1. α-cristobalite SiO2(101) with 4.9 single silanols per nm², reaction O-P(NMe2)2* + H2O → O-P(NMe2)(OH)* + HNMe2 (co-reactant's ligand exchange; following O-H* + P(NMe2)3 → O-P(NMe2)2* + HNMe2; the grafted P is bonded to one O of the surface), 1.63 nm² cell: transition-state theory on RPBE//r2SCAN+rVV10 (remark: r2SCAN+rVV10 missed its lab check on barriers; a higher saddle may lie on the way; a lower path may exist) log10 of the pseudo-first-order rate constant (s⁻¹) for reaction of a free site with the gas at 1 Torr and 100 °C -11.5, log10 of the pseudo-first-order rate constant (s⁻¹) for reaction of a free site with the gas at 1 Torr and 200 °C -8.4, log10 of the pseudo-first-order rate constant (s⁻¹) for reaction of a free site with the gas at 1 Torr and 300 °C -6.3, log10 of the pseudo-first-order rate constant (s⁻¹) for reaction of a free site with the gas at 1 Torr and 400 °C -4.9, log10(kf/s⁻¹) at 100 °C starting from the adsorbed pre-reaction complex -5.1, log10(kf/s⁻¹) at 200 °C starting from the adsorbed pre-reaction complex -1.2